Simulation summary

Within PBEsol+DMFT, MoAl (space group Cmcm, No. 63) is found to have a largest lasting moment of a d shell in the paramagnet of 0.183 μB, a largest instantaneous moment of a d shell of 1.780 μB and a mass enhancement of the quasiparticles of 1.167.
Within PBEsol+DMFT, LiPd2Au9 (space group P-3m1) is found to have a largest lasting moment of a d shell in the paramagnet of 0.000 μB, a largest instantaneous moment of a d shell of 0.603 μB and a mass enhancement of the quasiparticles of 1.007.
FePd3Al4 (space group P4/mmm) was studied in PBEsol+DMFT, where its largest lasting moment of a d shell in the paramagnet equals 0.224 μB, its largest instantaneous moment of a d shell equals 1.634 μB and its mass enhancement of the quasiparticles equals 1.163.
Within PBEsol+DMFT, B2 ruthenium aluminide is found to have a largest lasting moment of a d shell in the paramagnet of 0.128 μB, a largest instantaneous moment of a d shell of 1.408 μB and a mass enhancement of the quasiparticles of 1.197.
LiRuPdIn (space group F-43m) was studied in PBEsol+DMFT, where its largest lasting moment of a d shell in the paramagnet equals 0.383 μB, its largest instantaneous moment of a d shell equals 1.515 μB and its mass enhancement of the quasiparticles equals 1.389.
Within PBEsol+DMFT, SrNbNO2 (space group P4mm, No. 99) (sheared by +4.5% between the [100] and [001] axes) is found to have a largest lasting moment of a d shell in the paramagnet of 0.000 μB and a largest instantaneous moment of a d shell of 1.455 μB.
MnRhPtSn (space group F-43m) was studied in PBEsol+DMFT, where its largest lasting moment of a d shell in the paramagnet equals 3.921 μB and its largest instantaneous moment of a d shell equals 4.016 μB.
V4CN3 (space group Cmm2, No. 35) (cell parameters taken from Ta4CN3) was studied in PBEsol+DMFT, where its largest lasting moment of a d shell in the paramagnet equals 0.279 μB, its largest instantaneous moment of a d shell equals 1.764 μB and its mass enhancement of the quasiparticles equals 1.387.